near-interfacial V_O defect with one H atom added, a-La2O3 on a-SiO2 (a-SiO2 side of interface 1, d = 0.3 Å) was studied in HSE06 (remark: one site in one model; includes a wider rearrangement of the stack; its depth differs with its charge; not checked against measurements), where its Eb(H) referenced to H interstitial 3.5 Å inside a-SiO2, bound > 0, EF = EC of a-La2O3 equals 0.25 eV.